Calculated properties

r²SCAN+rVV10 predicts that HNMe2 adsorbed on fluorinated rutile SnO2(110), with 4.7 terminal F and 4.7 bridging F per nm² (coverage 0.78 per nm², intact) (remark: the gap nearly closes, so it's sensitive to the cell and method) has a nonlocal vdW term of the adsorption energy of -0.22 eV.
DD-PBE0 on HSE06 geometries predicts that a phosphorus–carbon defect pair (P_Si–C_i) in 4H-silicon carbide (4H polytype, charge +1, spin 1, on the hexagonal site of Si, about Cs symmetry, nucleus: C with 1 C at 1.36 Å and 2 Si at 1.79 Å, part of the defect and with the most spin) has an A_iso(¹³C) of 17.2 MHz, a ¹³C anisotropic hyperfine parameter b (A∥ = a + 2b) of 26.9 MHz and an atomic spin population (Voronoi partitioning) of 0.684 electrons.
DFT (r2SCAN) gives the V_O-2H complex in a-GaZnO with Ga:Zn = 1:2 (mean over sites, Fermi level at the conduction band minimum, against ½O2 and ½H2) (remark: a learned potential made the glass; not checked against measurements) an E_f (q = +2) of 3.31 eV and an E_f (q = 0) of 3.70 eV.
r²SCAN with semicore states gives a Ga atom (bonded to 5 O at 1.90 to 2.02 Å) in amorphous In-Ga-Zn-O (In:Ga:Zn = 2:3:1) (defect-free, quenched sample 2) (remark: such values missed their lab check; a learned potential made the glass) a nuclear quadrupole coupling constant C_Q of ⁷¹Ga of 17.1 MHz.
PW6B95-D3(BJ)//ωB97X-D3(BJ) gives the reactant complex of the gas-phase reaction HfCp2Cl2 + SiF(OH)(OSiH3)2 → Hf(OSiF(OSiH3)2)CpCl2 + CpH (singlet; second reactant: a molecular model of a silanol beside a fluoride; surface modeled: silica) (remark: not checked against measurements) a ΔH(298 K) relative to separated reactants of -44.5 kJ mol⁻¹.
HSE06 on r²SCAN geometries predicts that an In atom (neighbours O at 2.14, 2.15, 2.17, 2.17 and 2.45 Å; nearest metal Ga at 3.16 Å; 2.24 Å from the defect) at an O vacancy (charge +1; the missing O was bonded to 3 In and 1 Zn; nearest metals In at 2.1 Å, Zn at 2.2 Å, In at 2.2 Å, In at 2.6 Å and Ga at 3.3 Å) in amorphous In-Ga-Zn-O (In:Ga:Zn = 2:1:1) (remark: not checked against measurements; a learned potential made the glass; it may ionize in a larger cell; this method's Ga and In couplings were 30 to 70% too small in two measured radicals; the isotropic part lacks core polarization; this form is never the stable one in HSE06) has an a_iso(¹¹⁵In) of 1461 MHz, a ¹¹⁵In HFCC (smallest-magnitude principal component) of 1431 MHz, a middle eigenvalue of the In-115 hyperfine matrix (ordered by magnitude) of 1433 MHz and a principal hyperfine parameter Aii of ¹¹⁵In (largest in magnitude) of 1518 MHz.
LAK + Landauer transport gives the CsCl-type RuAl(110) / L12 Al3Sc(111) junction (listed from the bottom up, matched at 12:5 surface cells, strained by up to 1.6%, each crystal's close-packed rows turned from the last one's by 19°) (remark: the same calculation in r2SCAN missed its lab check on sharp joins of pure metals; an idealized interface) a specific resistance of 2.05 fΩ m², an average reflected fraction of electrons incident from the lower RuAl crystal of 77.9 %, a mean backscattering probability for electrons from the upper Al3Sc of 44.7 % and an areal Landauer conductance of 0.2988 ×10¹⁵ S/m².
scalar-relativistic LDA gives an isolated Li⁰–Tc⁰ atom pair (lowest electronic state found, classical scattering by the repulsive part of the potential, by centre-of-mass energy) (remark: not checked against measurements) a diffusion cross section at 100 eV of 1.89 Å², a diffusion cross section at 300 eV of 1.01 Å², a diffusion cross section at 1000 eV of 0.441 Å² and a diffusion cross section at 3000 eV of 0.169 Å².